PW6B95-D3(BJ)//ωB97X-D3(BJ) gives the gas-phase reactant complex (RC) in which (CH₃)₂NNH₂ meets Cu(acac)2 ahead of protolytic exchange to Cu(CH₃N(CH₃)NH)(acac) + Hacac (doublet; Hacac: acetylacetone (enol), acac: acetylacetonate) (remark: not checked against measurements) an enthalpy relative to the separated reactants at 298 K of -52.6 kJ mol⁻¹.